Calculated properties

Crystal	Symmetry	Case	Functional	Result	experiment
KInBiSb2P	Pnma	-	DFT (r2SCAN)	magnetization M 0.0 μB per atom	-
Li₄Ti₃S₈	R3̄m	-	DFT (r2SCAN)	ρ 2.77 g/cc; ΔE vs. competing phases 72 meV/atom; cohesive energy E_c 4.40 eV/atom	-
CaMg4SnBi2	P63/mmc	-	AMSET without the carriers' screening of phonons (r2SCAN's bands fitted to HSE06's, with spin-orbit coupling)	n-type carrier mobility at 900 K computed with AMSET 47 cm² V⁻¹ s⁻¹; peak n-type thermoelectric power factor S²σ at 900 K from AMSET 38.8 μW/(cm K²); AMSET thermopower at n = 10¹⁹ cm⁻³ and T = 900 K -269 uV/K; ZT at optimal n-type doping (T = 900 K, assumed κ_L) 1.14; electron mobility μ_e at 900 K along the second-highest-mobility axis (AMSET) 51 cm² V⁻¹ s⁻¹; intrinsic electron–polar-phonon scattering rate at 900 K 100.1 per ps	-
Sc₂O₂Te	I4/mmm	-	DFT (r2SCAN)	ρ 5.11 g/cc; ΔE vs. competing phases 47 meV/atom; cohesive energy E_c 6.21 eV/atom	-
CaMg₆Zn₃	P6₃mc	-	r2SCAN, from the optical spectrum	plasma frequency of the conduction electrons 4.19 eV	-
As2Te2Se	P21/c	-	hybrid DFT (HSE06)	calculated band gap 0.9 eV	As2Te2Se (amorphous): optical gap = 1.2 eV (absorption gap extrapolated to 0 K)
chalcopyrite ZnSiSb₂	-	-	r2SCANh, of the electrons alone, at long wavelengths	birefringence magnitude 0.031; refractive index (RI) 3.598	-
Cu₂Ta₄O₁₁	C2/c	-	DFT (r2SCAN)	calculated direct gap E_g^dir 1.71 eV	-
CoGeTe	Pbca	-	hybrid DFT (HSE06)	calculated band gap 0.8 eV	band gap = 0.6 eV (orthorhombic, approximate)
Mg₃IrPt₂Bi₃	P3m1	-	r2SCAN+rVV10	ρ 10.73 g/cc; ΔE vs. competing phases 31 meV/atom; cohesive energy E_c 4.10 eV/atom; DOS at the Fermi level 0.38 per eV per atom	-
PdSeS	P2₁2₁2₁	temperature: 300	Boltzmann equation in r2SCAN+rVV10	average κ_L at room temperature (BTE, r2SCAN) 12.58 W/(m·K); κ_lat along the lowest-conductivity axis (T = 300 K, BTE, r²SCAN) 2.00 W/(m·K); r2SCAN Boltzmann-transport lattice thermal conductivity anisotropy (highest/lowest direction) at room temperature 9.78; r2SCAN BTE mode-averaged phonon linewidth normalized by frequency at room temperature 0.70 %; fraction of the phonon thermal conductivity carried by interband tunneling at room temperature (r2SCAN BTE) 0.49 %	-
ScMnPt₂	P4/mmm	(101) slab	DFT (r2SCAN)	surface energy 1.8 J/m2	-
ThBiSb	I4/mmm	-	r2SCAN+rVV10	formation energy -0.8 eV/atom	-
Mo₃CH₂	Immm	-	isotropic Eliashberg theory in r2SCAN	r2SCAN superconducting transition temperature from isotropic Eliashberg theory 7.8 K	-
Ge₂SeCl₂	R3m	-	r2SCAN+D4	calculated band gap 1.5 eV	-
LiIn₂Ga₄	Fmmm	-	DFT (r2SCAN)	ratio of the second-largest to the largest principal plasma energy 0.90; flat-surface absorptance averaged over the solar spectrum 25 %; daylight transmittance at a film thickness of 10 nm 12 %; plasmonic quality factor −ε_1/ε_2 at 300 nm 1.86; reflectivity at 300 nm 77 %; polarization-dependent reflectance difference (300 nm) 2 points	-